Computed values

Q: What does DFT-r2SCAN give for MgRh4Ir3 (C2/m, No. 12)?
A: The states at Fermi level with spin-orbit coupling is 0.83 per eV per atom and the cohesive energy with spin-orbit coupling is 5.38 eV/atom.